Formula & System & Theory & Remark & Mean bond length of O bound to 2 cations (at the polarization's positive face) [Å] & Mean Bader charge of O bound to 2 cations (at the polarization's positive face) [e] & Mean bond length of O bound to 3 cations (at the polarization's positive face) [Å] & Mean Bader charge of O bound to 3 cations (at the polarization's positive face) [e] \\
\hline
freestanding (001)-oriented Hf0.5Zr0.5O2 thin film 6 cation layers thick, cut from the ferroelectric orthorhombic Pca2_1 phase & bulk P_s along c, interleaved Hf and Zr atomic layers, nothing adsorbed, faces named from the direction of P_s as cut & r2SCAN+rVV10 & not checked against measurements; the film left that phase as it relaxed, and what it became depends on the search & 2.02 & -1.27 & 2.09 & -1.32 \\